Simulation summary

Compound; System; Method; Remark; Final-state energy on the reaction path, measured from the unreacted neutral dangling bond and isolated NH₃ [eV]
SiO₂ on Si₀.₇₅Ge₀.₂₅(001) pseudomorphic to Si; Si dangling bond (backed by two Si and one Ge, a centre of the Pb family) near the interface, 0.9 Å into the Si0.75Ge0.25 from interface 1, total charge 0, reaction: Si• + NH3 → Si-NH2 + H; RPBE; "one path at one site in one model; the bonds that change differ from those named; the released atom ends up bonded, not free; may include a change elsewhere in the stack; the products have a lower arrangement; not checked against measurements"; 0.82
threefold-coordinated Si atom (C_3≡Si•) near the interface of SiO₂ on polar 4H-SiC faces; 0.8 Å into the 4H-SiC from interface 1, the Si face, (0001), of 4H-SiC against SiO2, total charge 0, reaction: Si• + NH3 → Si-NH2 + H; RPBE; "one path at one site in one model; an end point may not be fully relaxed; not checked against measurements"; 2.84